According to WC, AlInGa2S4Se2 (space group P1) (remark: doubtful: it includes the strain energy of another functional's geometry) has an energy of mixing from InGaS2Se and AlGaS2Se in the Cm structure of -2.215 meV/atom.